Simulation summary

| Compound | System | Functional | Remark | Ea from the adsorbed state [eV] | ETS − E(separated reactants) [eV] | Reverse reaction barrier [eV] | Energetic span of the reaction path (largest rise from any state to a later one) [eV] |
|---|---|---|---|---|---|---|---|
| 2×1 reconstruction of the clean Si(001) surface | reaction Si2H6(g) → SiH3* + SiH3* (dissociative adsorption; the two halves go to the two atoms of one dimer) at whichever two nearby dimer atoms give the lowest path (bare Si and bare Si), 2.36 nm² surface cell | r2SCAN+rVV10 | this method missed its lab check on barriers; a lower path may exist | 0.67 | 0.03 | 2.60 | 0.67 |